DFT results

Task: estimate the r2SCAN+rVV10 result for an unsupported 12-cation-layer (011) slab cleaved from ferroelectric o-HfO2 (Pca21) (polarized along c, with OH⁻ and H⁺ bound to the positive and negative surfaces respectively, each at a coverage of 1 per 37 Å²) (remark: not checked against measurements).
Answer: mean cation–O bond length for 2-coordinate O on the positively polarized surface 1.98 angstrom, average Bader charge of 2-fold coordinated O on the positive polar surface -1.26 e, mean cation–O bond length for 3-coordinate O on the positively polarized surface 2.09 angstrom, average Bader charge of 3-fold coordinated O on the positive polar surface -1.29 e, mean bond length ⟨d⟩ between OH and its 1 cation neighbour on the face with positive bound charge 1.93 angstrom and average QTAIM charge of OH with 1 cation neighbor at the surface with positive polarization charge -0.63 e

Q: What does r2SCAN+rVV10 give for an unsupported (110) nanosheet comprising 6 cationic layers of t-ZrO2 (P42/nmc) (indexed in a 3.6 × 3.6 × 5.2 Å basis, double-sided H2O adsorption, 1 per side per 26 Å² cell) (remark: not checked against measurements; it may have no barrier to the lower form; sensitive to the arrangement of H; only metastable)?
A: The mean cation–O bond length for 2-coordinate O on the lower-vacuum-level side is 2.04 angstrom, the average Bader charge of O bonded to 2 cations at the surface with the lower vacuum level is -1.26 e, the mean cation–O bond length for 3-coordinate O on the lower-vacuum-level side is 2.16 angstrom, the average Bader charge of O bonded to 3 cations at the surface with the lower vacuum level is -1.36 e, the average bond length of 2-fold cation-coordinated OH at the termination with the lower vacuum level is 2.19 angstrom and the average net Bader charge of OH with 2 cation neighbors at the lower-vacuum-level surface is -0.68 e.

Task: estimate the r2SCAN+rVV10 result for an unsupported (112) nanosheet comprising 5 cationic layers of t-Hf0.5Zr0.5O2 (P42/nmc) (hkl relative to a 3.6 Å × 3.6 Å × 5.2 Å cell, alternating Hf and Zr cation planes, unpassivated) (remark: not checked against measurements; the film left that phase as it relaxed, and what it became depends on the search).
Answer: average bond length of 2-fold coordinated surface O 2.03 angstrom, average q_Bader of surface O bound to 2 cations -1.25 e, average bond length of 3-fold coordinated surface O 2.12 angstrom and average q_Bader of surface O bound to 3 cations -1.31 e

Task: estimate the r2SCAN+rVV10 result for a free-standing (001) film of 2 cation layers cut from θ (C2/m) Al2O3 (indexed on a 11.8 × 2.9 × 5.6 Å cell, bare) (remark: not checked against measurements; the film left that phase as it relaxed, and what it became depends on the search).
Answer: average bond length of 2-fold coordinated surface O 1.71 angstrom, average q_Bader of surface O bound to 2 cations -1.62 e, average bond length of 3-fold coordinated surface O 1.81 angstrom and average q_Bader of surface O bound to 3 cations -1.68 e

Q: What does r2SCAN+rVV10 give for a free-standing (100) film of 10 cation layers cut from α-PbO2-type (Pbcn) TiO2 (indexed on a 4.5 × 5.5 × 4.9 Å cell, bare) (remark: not checked against measurements)?
A: The average bond length of 2-fold coordinated surface O is 1.82 angstrom, the average q_Bader of surface O bound to 2 cations is -1.04 e, the average bond length of 3-fold coordinated surface O is 1.96 angstrom and the average q_Bader of surface O bound to 3 cations is -1.19 e.

Q: What does r2SCAN+rVV10 give for the 6-cation-layer free-standing (001) slab of α-PbO2-structured GeO2 (Pbcn) (indices in the a, b, c = 4.3, 5.3, 4.8 Å setting, adsorbate-free) (remark: not checked against measurements)?
A: The average bond length of 2-fold coordinated surface O is 1.80 angstrom and the average q_Bader of surface O bound to 2 cations is -1.22 e.

Task: estimate the r2SCAN+rVV10 result for a free-standing (010) nanosheet of β-Ga2O3 (C2/m) containing 3 layers of cations (indices in the a, b, c = 12.2, 3.0, 5.8 Å setting, adsorbate-free) (remark: not checked against measurements; the film left that phase as it relaxed, and what it became depends on the search).
Answer: average bond length of 2-fold coordinated surface O 1.79 angstrom, average q_Bader of surface O bound to 2 cations -1.23 e, average bond length of 3-fold coordinated surface O 1.92 angstrom, average q_Bader of surface O bound to 3 cations -1.28 e, average bond length of 4-fold coordinated surface O 2.05 angstrom and average q_Bader of surface O bound to 4 cations -1.32 e

Q: What does r2SCAN+rVV10 give for the 3-cation-layer free-standing (110) slab of α-PbO2-structured SnO2 (Pbcn) (indices in the a, b, c = 4.7, 5.7, 5.2 Å setting, adsorbate-free) (remark: not checked against measurements)?
A: The average bond length of 2-fold coordinated surface O is 2.00 angstrom, the average q_Bader of surface O bound to 2 cations is -1.19 e, the average bond length of 3-fold coordinated surface O is 2.06 angstrom and the average q_Bader of surface O bound to 3 cations is -1.27 e.